NiAs-type ScTe: calculated and measured properties

Density: calculated: r2SCAN+D4 5.65 g/cm³; DFT (r2SCAN) 5.58 g/cm³; DFT (PBE) 5.57 g/cm³; vdW-DF3-opt2 5.72 g/cm³; DFT (PBEsol) 5.84 g/cm³; r2SCAN+rVV10 5.66 g/cm³ | lab: 5.65 g/cm³ (hexagonal, 298 K)
Lattice constant c: calculated: DFT (PBE) 6.998 Å; DFT (r2SCAN) 6.884 Å; DFT (PBEsol) 6.939 Å | lab: 6.748 Å (NiAs type, 298 K); 6.749 Å (NiAs type); 6.735 Å (NiAs type)
Lattice constant a: calculated: DFT (PBEsol) 4.042 Å; DFT (PBE) 4.122 Å; DFT (r2SCAN) 4.157 Å | lab: 4.12 Å (NiAs type, 298 K); 4.122 Å (NiAs type); 4.13 Å (NiAs type)